SnSi3CGe3 (space group R3m), neutral Si-on-C antisite, 32-atom cell / r2SCAN / density of states N(E) averaged over approximately EF ± 0.4 eV: 0.038 states/eV per atom
Zr2CS MAX phase / r2SCAN / density of states N(E) averaged over approximately EF ± 0.4 eV: 0.229 states/eV per atom
calcium copper phosphide (CaCuP) (space group P63/mmc), gold on the copper site (Au_{Cu}), 1 out of 8 / PBEsol (remark: doubtful: the average over energy may be far from the value at the Fermi level itself, and can even change the other way) / density of states N(E) averaged over approximately EF ± 0.4 eV: 0.219 states/eV per atom
cesium europium silicide (CsEuSi4) (space group Pmmm), indium on the silicon site (In_{Si}) (8-fold site), 1 out of 16 / PBEsol / density of states N(E) averaged over approximately EF ± 0.4 eV: 1.400 states/eV per atom / spin polarisation of the electronic states near the Fermi level: 73.60 % / total spin magnetic moment of the cell: 27.37 Bohr magnetons / largest local spin magnetic moment μ_spin: 6.635 Bohr magnetons
strontium titanium manganese oxide (Sr2TiMnO6) (space group P4/mmm) / PBEsol (remark: not the ground state; doubtful) / density of states N(E) averaged over approximately EF ± 0.4 eV: 0.113 states/eV per atom / spin polarisation of the electronic states near the Fermi level: 81.94 %
ordered Hf0.5Ti0.5N (space group P4/mmm), phosphorus on the nitrogen site (P_{N}) (next to 2 Hf and 4 Ti), 12.5% P substitution / r2SCAN / density of states N(E) averaged over approximately EF ± 0.4 eV: 0.279 states/eV per atom
WZrS4 (space group P-6m2), neutral W interstitial, 24-atom cell / GFN1-xTB (tight binding) / density of states N(E) averaged over approximately EF ± 0.4 eV: 0.451 states/eV per atom
TiSnSe4 (space group P21/m), In substituting for Sn, 25% In / r²SCAN+rVV10 / density of states N(E) averaged over approximately EF ± 0.4 eV: 0.245 states/eV per atom
ordered Hf0.2Zr0.8 (space group P-6m2), yttrium on the hafnium site (Y_{Hf}), 16.7% Y substitution / PBEsol / density of states N(E) averaged over approximately EF ± 0.4 eV: 1.096 states/eV per atom
strontium copper phosphide (SrCuP) (space group P63/mmc), manganese on the copper site (Mn_{Cu}), 1 out of 8 / PW91 / density of states N(E) averaged over approximately EF ± 0.4 eV: 0.236 states/eV per atom / spin polarisation of the electronic states near the Fermi level: -23.65 % / total spin magnetic moment of the cell: 4.033 Bohr magnetons / largest local spin magnetic moment μ_spin: 3.393 Bohr magnetons
niobium sulfide (NbS2), freestanding sheet / WC (remark: doubtful) / density of states N(E) averaged over approximately EF ± 0.4 eV: 0.677 states/eV per atom
R8 Ge (space group R-3) / PBEsol / density of states N(E) averaged over approximately EF ± 0.4 eV: 0.149 states/eV per atom
marcasite FeTe2, cobalt on the iron site (Co_{Fe}), 12.5% Co substitution / LDA / density of states N(E) averaged over approximately EF ± 0.4 eV: 0.512 states/eV per atom
C3GeSi6 (space group Cm) / PBE (remark: doubtful) / density of states N(E) averaged over approximately EF ± 0.4 eV: 0.172 states/eV per atom
vanadium ruthenium niobium oxide (VRuNb2O8) (space group Immm) / PBEsol+U (remark: doubtful) / density of states N(E) averaged over approximately EF ± 0.4 eV: 0.374 states/eV per atom / spin polarisation of the electronic states near the Fermi level: 50.52 % / largest local spin magnetic moment μ_spin: 1.704 Bohr magnetons
TaWSe4 (space group P-6m2), neutral Ta vacancy, 24-atom cell / LDA / density of states N(E) averaged over approximately EF ± 0.4 eV: 0.286 states/eV per atom
C16 CuAl2, lithium on the copper site (Li_{Cu}), 1 out of 8 / AM05 / density of states N(E) averaged over approximately EF ± 0.4 eV: 0.340 states/eV per atom
chromite (Cr2FeO4), neutral iron-site vacancy (V_{Fe}), 28 atoms/cell / PBE (remark: doubtful) / density of states N(E) averaged over approximately EF ± 0.4 eV: 0.380 states/eV per atom / spin polarisation of the electronic states near the Fermi level: 99.86 %
tetragonal TiH2, at a (001) biaxial strain of +1.6% / r2SCAN (remark: doubtful: the average over energy may be far from the value at the Fermi level itself, and can even change the other way) / density of states N(E) averaged over approximately EF ± 0.4 eV: 0.300 states/eV per atom
Ge3Sn5 (space group Cm) / PBEsol / density of states N(E) averaged over approximately EF ± 0.4 eV: 0.095 states/eV per atom
TiPdSi2 (space group Pmn21), neutral Ti vacancy, 32-atom cell / PBE / density of states N(E) averaged over approximately EF ± 0.4 eV: 0.444 states/eV per atom
ordered Ga0.5Al0.5P0.5Sb0.5 (space group R3m), arsenic on the phosphorus site (As_{P}), 1 out of 7 / PBEsol / density of states N(E) averaged over approximately EF ± 0.4 eV: 0.053 states/eV per atom
intermetallic NbRh (space group P4/mmm), zirconium on the niobium site (Zr_{Nb}), 1 out of 16 / PBEsol / density of states N(E) averaged over approximately EF ± 0.4 eV: 0.845 states/eV per atom
AlB2-type TaB2 / r2SCAN (remark: doubtful) / density of states N(E) averaged over approximately EF ± 0.4 eV: 0.300 states/eV per atom
WMoTe4 (space group P21/m) / r2SCAN / density of states N(E) averaged over approximately EF ± 0.4 eV: 0.267 states/eV per atom
titanium platinum selenide (TiPt2Se6) (space group P-3m1), neutral platinum-site vacancy (V_{Pt}), 36 atoms/cell / optB88-vdW / density of states N(E) averaged over approximately EF ± 0.4 eV: 0.408 states/eV per atom
anti-CdI2-type Ti2O, tungsten on the titanium site (W_{Ti}), 12.5% W substitution / GFN1-xTB (tight binding) / density of states N(E) averaged over approximately EF ± 0.4 eV: 2.026 states/eV per atom
barium cadmium antimonide (BaCd2Sb2) (space group P-3m1), neutral cadmium-site vacancy (V_{Cd}), 30 atoms/cell / PBE / density of states N(E) averaged over approximately EF ± 0.4 eV: 0.283 states/eV per atom
titanium molybdenum sulfide (TiMoS4) (space group P-6m2), neutral molybdenum-on-sulfur antisite defect (Mo_{S}) (next to 3 Mo), 24 atoms/cell / GFN1-xTB (tight binding) (remark: doubtful: it relaxed to a cell whose proportions differ from the given one's by over 8%) / density of states N(E) averaged over approximately EF ± 0.4 eV: 0.524 states/eV per atom
Cu3Au-type Ag3Au, platinum on the gold site (Pt_{Au}), 1 out of 8 / LDA / density of states N(E) averaged over approximately EF ± 0.4 eV: 0.257 states/eV per atom
ordered W0.5Mo0.5N (space group P3m1), oxygen on the nitrogen site (O_{N}) (site 2 of 4), 1 out of 16 / PBE / density of states N(E) averaged over approximately EF ± 0.4 eV: 0.435 states/eV per atom
Heusler SnCo2V, aluminum on the tin site (Al_{Sn}), 1 out of 8 / r2SCAN (remark: doubtful) / density of states N(E) averaged over approximately EF ± 0.4 eV: 0.456 states/eV per atom / spin polarisation of the electronic states near the Fermi level: 92.92 %